| Crystal | Space group | System | Functional | Remark | Result |
|---|---|---|---|---|---|
| amorphous In-Zn mixed oxide with a molar In-to-Zn ratio of 5:1 | - | In atom (bonded to 5 O; to 6 O without the defect; 2.10 Å from the defect) at an O vacancy (charge 0; the missing O was bonded to 3 In; nearest metals In at 1.6 Å, In at 1.9 Å, In at 2.1 Å, In at 3.6 Å and In at 3.6 Å) | r2SCAN | such values missed their lab check, which had only other elements; a learned potential made the glass | nuclear quadrupole interaction constant C_Q(¹¹⁵In) -251 MHz; asymmetry parameter η of the electric field gradient tensor 0.53 |
| gallium arsenide | - | substitutional Hf impurity at the Ga site (Hf_{Ga}), neutral, 1 unpaired electron, 1e20 defects/cm³ | HSE06 (partly with r2SCAN force constants) + T-matrix and Boltzmann transport | the same calculation in r2SCAN missed its lab check; leaves out scattering by the defect's spin or reorientation; from a small supercell, whose images affect the defect strongly; the force constants are rough | lattice contribution to thermal conductivity at 300 K including boundary scattering with Lb = 20 nm 5.61 W/m·K; lattice contribution to thermal conductivity at 300 K including boundary scattering with Lb = 100 nm 10.3 W/m·K; lattice contribution to thermal conductivity at 300 K including boundary scattering with Lb = 1000 nm 16.0 W/m·K |
| the product complex of the gas-phase ligand exchange SiF3CH2CH3 + Zn(C2H5)2 → SiF2(CH2CH3)2 + Zn(C2H5)F | - | singlet | PW6B95-D3(BJ)//ωB97X-D3(BJ) | not checked against measurements | relative enthalpy ΔH at 298 K (isolated reactants taken as zero) -5.3 kJ mol⁻¹ |
| reaction SiH2Cl2* → SiHCl2* + H* on Si-terminated CoSi2(111) precovered with 2.7 Me-amd per nm² | - | 1.49 nm² cell, Me-amd: N,N'-dimethylacetamidinate | RPBE//rev-vdW-DF2 | the layer has a lower arrangement that the search missed; the clean surface's cell may differ in width; the clean surface's value is doubtful; it binds differently on the clean surface | coverage-induced shift of the transition-state energy from its clean-surface value, both relative to the gas phase 0.24 eV |
| cubic ZnS (F-43m) doped with Ga on 1.56% of the Zn sites (4.0×10²⁰ cm⁻³) | - | periodic array of neutral dopants, at the undoped r2SCAN lattice, no spin-orbit coupling | TASK on r2SCAN geometries | not checked against measurements; the conduction band edge is ill-defined | shift upon doping of the lowest component of the split minority-spin CBM -0.240 eV; spectral weight of the lowest minority-spin CBM-derived level 47 %; change in energy with doping of the next-to-lowest level split from the bottom of the conduction band, for minority spin 0.156 eV; spectral weight of the second-lowest-energy component of the split conduction band minimum in the minority-spin channel 52 % |
| aqueous conversion of [Co(C2H3O2)3(H2O)3]⁻ (octahedral, quartet, ligand bound by 3 carboxyl O) to [Co(C2H3O2)3(H2O)]⁻ (octahedral, quartet, ligand bound by 5 carboxyl O) | - | balanced by liquid water; ligand, in any protonation state: acetate | ωB97M-V/SMD//B3LYP-D4 with 12 explicit outer waters and a learned potential's vibrations | not checked against measurements; unsure by about 10 kJ/mol | standard free energy change ΔG° at 25 °C 20.0 kJ mol⁻¹ |
| rutile SnO2 | P42/mnm | Ni on Sn's site, charge +1, spin 1/2, about C2v symmetry | DD-PBE0 on HSE06 geometries | - | total nickel spin population -0.02 electrons; total oxygen spin population 1.03 electrons; total tin spin population -0.01 electrons |
| amorphous In-Ga-Zn-O (In:Ga:Zn = 1:4:1) | - | O atom (bonded to 2 Ga and 1 Zn; 3.72 Å from the defect) at interstitial H (charge -1; as H on metal; nearest metals In at 1.9 Å, Ga at 1.9 Å, Zn at 2.6 Å, Ga at 2.8 Å and Zn at 3.1 Å) | HSE06 on r2SCAN geometries | such values missed their lab check; a learned potential made the glass; usually not the lowest form at this charge; includes a lasting rearrangement of the glass | ¹⁷O QCC (C_Q) 4.82 MHz |
| bilayer of a-Al2O3 on top of a-In3GaZn2O8 | - | O atom (bonded to 2 Al at 1.93 to 1.98 Å, 1 Zn at 1.98 Å and 1 In at 2.18 Å; 3.0 Å from the defect's centre; 0.5 Å into the amorphous In3GaZn2O8 from the interface) at an In vacancy with added H (charge -2; 2.3 Å into the amorphous In3GaZn2O8 from the interface) in a stack | HSE06 ΔSCF | atoms' shifts narrowly missed their lab check; one small model of the interface; includes a wider rearrangement of the stack; atoms move off their sites | oxygen 1s binding energy minus its average over the interior of the amorphous In3GaZn2O8 lacking the defect -0.60 eV |
| monoclinic zirconia | P2_1/c | substitutional C impurity at the O site complexed with a substitutional C impurity at the O site (C_{O}–C_{O}), charge +1, spin 1/2, on the O site with 3 Zr at a mean 2.09 Å and the O site with 3 Zr at a mean 2.09 Å, about C1 symmetry, nucleus: O with 4 Zr at 2.16 to 2.28 Å, 2.97 Å from the atom with the most spin | PBEsol on HSE06 geometries | - | ¹⁷O isotropic hyperfine coupling constant -3.04 MHz; anisotropic part b of the ¹⁷O hyperfine interaction (A∥ = a_iso + 2b) -3.42 MHz; e²qQ/h for ¹⁷O 0.51 MHz; spin density integrated over the atom's Voronoi cell 0.027 electrons |
| bixbyite In2O3 | Ia-3 | W on In's site next to a vacancy of In, charge +1, spin 1/2, on the In site with 6 O at a mean 2.18 Å and the In site with 6 O at a mean 2.19 Å, about C1 symmetry, nucleus: In with 6 O at 2.11 to 2.22 Å, 2.16 Å from the atom with the most spin | HSE06 | this charge is never the stable one; the isotropic part lacks core polarization | ¹¹⁵In isotropic hyperfine constant -124 MHz; b(¹¹⁵In) (A∥ = a + 2b) -2.00 MHz |
| diffusion of the pair of substitutional Co and a vacancy on Si sites along the (114)[1-10] symmetric tilt grain boundary in C11b MoSi2 | - | - | RPBE | not checked against measurements | migration energy barrier in the [1-10] direction 1.93 eV; lowest-direction migration energy relative to bulk 1.36 eV |
| bare Ag(111) surface | - | O atom (in ClMoO2; bonded to Mo) of the adsorbed product of the step MoO2Cl2 → MoO2Cl* + Cl*, coverage 0.87 per nm² | RPBE ΔSCF on r2SCAN+rVV10 geometries | its lab check passed, but had no case like this; the product may have lower forms | BE(O 1s) relative to the Fermi edge with single-line experimental calibration 529.99 eV |
| HF-induced cleavage of the Si-C bond of SiF3-C6H5 in water (cluster model of an as-deposited or plasma-treated low-k film) | - | 3 further explicit waters, etchant at 1 mol/L, associative path | B3LYP-D4/C-PCM | this method missed its lab check | G(top) − G(bottom) at 25 °C for the two points that set the ωB97M-V barrier 113.1 kJ mol⁻¹ |
| hydroxylated monoclinic HfO2(-111) slab carrying 2.3 bridging and 2.3 terminal OH groups per square nanometer | - | band of the antisymmetric In-C stretch of CH3 bonded to In (one mode per cell) at the reacting site after the step O-H* + InMe3 → O-InMe2* + CH4, 1.3 nm² cell | r2SCAN+rVV10 | not checked against measurements; noisy force constants; the product may have lower forms | infrared intensity per cell for polarization perpendicular to the surface 0.3 km/mol |
| Ta(110) with 0.8×10¹⁴ cm⁻² F adsorbed on the terrace | - | etch step *TaF2 + *F → TaF3(g) (the Ta is an adatom, and takes F from the terrace), 1.23 nm² cell | RPBE//r2SCAN+rVV10 | not checked against measurements | reaction energy to the adsorbed products, before desorption 0.64 eV; reaction energy, final state the adsorbed product in its most stable form found 0.29 eV |
| ordered Ga0.75Al0.25P | P-43m | substitutional K impurity at the Ga site (K_{Ga}), an ordered alloy, with the pure elements as reservoirs | HSE06 | not checked against measurements | formation energy for EF in the middle of the band gap 4.34 eV; preferred defect charge q with the electron chemical potential at mid-gap -1 e; formation energy (charge +1, Fermi level at VBM) 4.39 eV; formation energy (charge 0, Fermi level at VBM) 4.65 eV; formation energy (charge -1, Fermi level at VBM) 5.48 eV; formation energy (charge -2, Fermi level at VBM) 6.66 eV |
| the gas-phase ligand exchange TaH2F3 + AlH3 → TaH3F2 + AlH2F | - | - | collision-limit rate theory on ωB97M-V//ωB97X-D3(BJ) | not checked against measurements; no saddle was found, and the real rate may be far lower; the pair may be trapped as a complex | upper limit to log₁₀ k at 100 °C (high-pressure limit, k in cm³ molecule⁻¹ s⁻¹) -9.4; upper limit to log₁₀ k at 200 °C (high-pressure limit, k in cm³ molecule⁻¹ s⁻¹) -9.3; upper limit to log₁₀ k at 300 °C (high-pressure limit, k in cm³ molecule⁻¹ s⁻¹) -9.3; upper limit to log₁₀ k at 400 °C (high-pressure limit, k in cm³ molecule⁻¹ s⁻¹) -9.2 |
| dititanium nitride | P4_2/mnm | B interstitial defect (B_{i}), under 1 bar each of B2H6 and H2, if no compound forms | RPBE on rescaled r2SCAN geometries | not checked against measurements; beyond the dilute limit, so only a formal value | common logarithm of the equilibrium B-to-host atom ratio in solid solution at 400 °C 1.2; common logarithm of the equilibrium B-to-host atom ratio in solid solution at 800 °C 3.0 |
| (O2)_i in amorphous In–Ga–Zn–O (In:Ga:Zn = 2:1:1) | - | at a site beside a void where it rests at charge 0 as a triplet O2 molecule, with O bonded to In at 2.56 Å, and O bonded to no metal | HSE06 (relaxed in HSE06) | a learned potential made the glass; not checked against measurements, and a related check on crystals missed; one site in one model | transition level ε(0/−2) measured down from the CBM 0.67 eV; transition level ε(0/−1) measured down from the CBM 0.79 eV; transition level ε(−1/−2) measured down from the CBM 0.56 eV |
| cubic zinc sulfide | - | substitutional P impurity at the S site (P_{S}), net spin 0 μB at charge +3 and 1 μB at charge +2 | DD-r2SCAN | it has rearranged away from the named sites; one charge is never the lowest (negative U); from an extrapolated curve; such values missed their lab check | lattice relaxation energy in charge state +3, starting from the relaxed structure of charge state +2 1.18 eV |
| AlSb | F-43m | Ge on Al's site at the Al core of the 30° Shockley partial, Burgers vector 1/6⟨112⟩, line along ⟨110⟩, glide plane (111), core structure: glide set, with its core atoms paired along the line, one defect per 17.5 Å of line | r2SCAN | - | Ge nearest-neighbour distance at the dislocation core (q = +1) 2.62 angstrom; Löwdin atomic charge of Ge at the dislocation core (defect charge state +1) -0.11 e; distance from the dislocation core center to the most stable site, q = +1 0.6 angstrom; excess Voronoi volume of its most stable site in the clean dislocation core, for charge state +1 -3.7 % |
| β-gallium oxide | C2/m | substitutional S impurity at the O site complexed with a substitutional Fe impurity at the Ga site (S_{O}–Fe_{Ga}), charge 0, spin 5/2, on the O site with 3 Ga at a mean 1.91 Å and the Ga site with 6 O at a mean 2.00 Å, about C1 symmetry, nucleus: O with 3 Ga at 1.86 to 2.10 Å and 1 Fe at 2.01 Å, 2.01 Å from the atom with the most spin | PBEsol on HSE06 geometries | - | ¹⁷O isotropic hyperfine coupling constant -8.65 MHz; anisotropic part b of the ¹⁷O hyperfine interaction (A∥ = a_iso + 2b) -2.46 MHz; e²qQ/h for ¹⁷O -2.63 MHz; spin density integrated over the atom's Voronoi cell 0.113 electrons |
| 4H-silicon carbide | - | substitutional Ga impurity at the Si site complexed with a substitutional Cl impurity at the C site (Ga_{Si}–Cl_{C}), 4H polytype, charge -1, spin 1/2, on the hexagonal site of C and the hexagonal site of Si, about C1 symmetry, nucleus: C with 4 Si at 1.87 to 1.90 Å, 4.38 Å from the atom with the most spin | DD-PBE0 on HSE06 geometries | - | A_iso(¹³C) 23.9 MHz; axial component b of the carbon-13 hyperfine tensor (A∥ = a + 2b) 1.35 MHz; spin density integrated over the atom's Voronoi cell 0.015 electrons |